Simulation summary

| Compound | Space group | Case | Theory | Remark | Result |
|---|---|---|---|---|---|
| amorphous InGaZnO$_{4}$ | - | Zn atom (neighbours O at 1.83, 1.86 and 1.91 Å; nearest metal Ga at 2.94 Å; 2.4 Å from the defect) at an O vacancy (charge +2; the missing O was bonded to 4 Zn; nearest metals Zn at 2.3 Å, Zn at 2.4 Å, Zn at 2.4 Å, Zn at 3.3 Å and Zn at 3.4 Å) | r2SCAN | not checked against measurements; a learned potential made the glass; without the cell's charged background, about 0.2 eV higher per unit of positive charge; with the core hole its sign may differ | initial-state Zn 1s core-level shift (CLS) from the mean Zn binding energy in the defect-free film 0.60 eV; initial-state chemical shift of the Zn 1s XPS binding energy from the same atom's defect-free value 0.99 eV |
| aqueous cleavage of the Si-H bond of SiH-H on an edge of a ten-atom cage cut from silicon and capped with H, as on a (100) face (a cluster model of silicon) by HF with H3O⁺ | - | microsolvated by 3 additional H2O, c(preassociated etchant) = 1 mol/L, direct path without an adduct | ωB97M-V/SMD//B3LYP-D4 | this method missed its lab check | electronic energy ΔE of the prereaction complex referenced to the free reactants -23.8 kJ mol⁻¹; transition-state electronic energy relative to separated reactants, Si-F bond making, Si-H scission and 3 H transfers 41.2 kJ mol⁻¹; electronic energy of the post-reaction complex with respect to the separated reactants -75.0 kJ mol⁻¹ |
| CNH adsorbed on the Al-terminated Ni$_{2}$Al$_{3}$(10$\bar{1}$1) surface | - | - | rev-vdW-DF2 | - | shortest interfacial C–Al bond, adsorbate C to surface Al 1.94 Å; shortest interfacial N–Al bond, adsorbate N to surface Al 1.94 Å; C–N bond distance in the adsorbate 1.48 Å; N–H bond distance in the adsorbate 1.02 Å |
| alpha-quartz SiO2 | P3221 | Ge on Si's site next to interstitial Na, net spin 1 μB at charge 0 and 0 μB at charge -1, in a metastable form at charge -1 | DD-r²SCAN | one charge is never the lowest (negative U) | total mass-weighted distortion ΔQ (0/-1) 3.25 amu^½ Å; largest single-atom relaxation between charge states 0 and -1 0.34 Å |
| H-covered 4H-SiC(000-1) | - | reaction NH2(g) + H* → NH3(g) (abstraction by a radical) at a surface C atom, 0.98 nm² cell | HSE06-D3(BJ)//r²SCAN+rVV10 | not checked against measurements | adsorption energy prior to reaction (negative values indicate binding) -0.16 eV; reaction energy from separated reactants to separated products -0.39 eV; reaction energy ΔE$_{r}$ before product desorption, referenced to the separated reactants -0.63 eV; ΔE$_{des}$ (gaseous product) 0.24 eV |
| gaseous B(NHMe)3 | - | name: tris(methylamino)borane | G0W0@ωB97X-D3(BJ)//ωB97X-D3(BJ) | - | ionisation energy of occupied level 7, counted from the highest, degenerate levels grouped 14.7 eV; ionisation energy of occupied level 8, counted from the highest, degenerate levels grouped 15.1 eV; ionisation energy of occupied level 9, counted from the highest, degenerate levels grouped 16.8 eV; ionisation energy of occupied level 10, counted from the highest, degenerate levels grouped 17.5 eV |
| Ga-Zn-O in the amorphous phase (Ga:Zn at. ratio 1:2) | - | Zn atom (with a share of the trapped electrons; neighbours O at 1.93, 2.03 and 2.35 Å; nearest metal Zn at 2.45 Å; 1.66 Å from the defect) at an O vacancy holding one H (charge -1; as H on metal; the missing O was bonded to 1 Ga and 3 Zn; nearest metals Zn at 1.7 Å, Ga at 1.9 Å, Zn at 1.9 Å, Zn at 2.0 Å and Zn at 3.5 Å) | r2SCAN | such values missed their lab check; a learned potential made the glass; it may ionize in a larger cell; metals trap two of the electrons, and in HSE06 such forms are almost never as stable as charge +1 | ⁶⁷Zn quadrupole coupling constant (C_Q) 30.9 MHz; asymmetry parameter η of the electric field gradient tensor 0.40 |
| clean Mo(110) | - | band of the symmetric Mo-C stretch of C bonded to three Mo, O and W (mixed with the skeletal bend at C bonded to three Mo, O and W; the higher in wavenumber of 2 such; one mode per cell) at the reacting site after the step W(CO)6 → W(CO)5* + CO*, lateral cell size 1.1 nm² | PBEsol | not checked against measurements; the product may have lower forms | infrared intensity I$_{⊥}$ (per cell, field perpendicular to the surface plane) 10 km/mol |
| amorphous In-Zn oxide (In:Zn = 1:1) | - | O atom (bonded to 2 In and 1 Zn; 3.63 Å from the defect) at an O vacancy holding two H (charge 0; as two H on metals; the missing O was bonded to 3 In; nearest metals In at 1.9 Å, In at 2.3 Å, In at 2.4 Å, Zn at 3.2 Å and Zn at 3.3 Å) | r2SCAN | such values missed their lab check; a learned potential made the glass; includes a lasting rearrangement of the glass | ¹⁷O quadrupolar coupling constant C_Q 3.65 MHz; asymmetry parameter η of the electric field gradient tensor 0.17 |
| Ge(111), with one H on each top Ge atom | - | etch step (*Ge)SiH2F + HF(g) + H2O(g) → *GeH + H2O(g) + SiH2F2(g) (HF breaking the last Si-Ge back bond, with H2O as the proton's relay), 1.25 nm² cell | HSE06-D3(BJ)//r²SCAN+rVV10 with a CCSD(T) cluster correction | r2SCAN+rVV10 missed its lab check on barriers | energy barrier from the adsorbed reactants to the transition state 0.89 eV; barrier height relative to the separated reactants 0.25 eV; reverse barrier height measured from the adsorbed product state 1.83 eV |
| α-Al$_{2}$O$_{3}$ | R$\bar{3}$c | Mg replacing Al neighboring C replacing Al (Mg$_{Al}$–C$_{Al}$), charge +3, spin 3/2, about C1 symmetry, nucleus: O with 3 Al at 1.88 to 2.02 Å, with the most spin | DD-PBE0 on HSE06 geometries | the ground state is unsure | ¹⁷O hyperfine coupling (A$_{xx}$ + A$_{yy}$ + A$_{zz}$)/3 -21.0 MHz; A$_{dip}$(¹⁷O) (A∥ = A$_{iso}$ + 2A_dip) -41.5 MHz; e²qQ/h for ¹⁷O -12.9 MHz; integrated spin magnetization in the atom's Voronoi volume 0.815 electrons |
| H interstitial in amorphous In-Sn-O (In:Sn = 9:1) | - | - | HSE06 | a learned potential made the glass; not checked against measurements; in r2SCAN it would probably ionise first at some sites; a larger cell would probably lower r2SCAN's barrier at some sites | standard deviation of the easiest single hop's barrier height over sites, for H hopping from metal to metal in charge state -1 0.26 eV |